Calculated properties

At the r²SCAN ΔSCF on r²SCAN+rVV10 geometries level, a surface Hf atom (bonded to 3 O and 4 F, and to O of the adsorbate; 2.1 Å below the adsorbate-free surface's top heavy atom) beside intact adsorbed acetic acid on fluorinated monoclinic HfO2(-111), with 18.3 F per nm² (coverage 0.76 per nm²) (remark: its lab check passed, but had no case like this; the surface is metastable, as it has a lower form; its calibration, in a metal, may not carry over; a bond of the surface opens; less sure for a transition metal in a compound) shows a Hf 4f7/2 binding energy (referenced to the vacuum level of the adsorbate-free surface, calibrated to one measured line) of 24.85 eV.